Ir<sub>2</sub>RhNi (space group C2/m, monoclinic) was studied in r²SCAN, where its permittivity at 633 nm (ε1) equals -28 and its permittivity at 633 nm (ε2) equals 34. Within r²SCAN, rock salt-derived NbMg<sub>2</sub>N<sub>3</sub> (space group C2/m, monoclinic) is found to have an energy above hull of 17 meV/atom, a cohesive energy of 5.26 eV/atom and a density of 4.88 g/cm³. NbZrAs (space group I4/mmm, tetragonal) was studied in r²SCAN, where its width of hyperbolic range equals 0.00 eV and its mean interband ε2 from 800 to 2500 nm equals 34. Within r²SCAN+U+rVV10, VYCsCl<sub>6</sub> (space group P312, trigonal) is found to have an energy of formation of -2.22 eV per atom.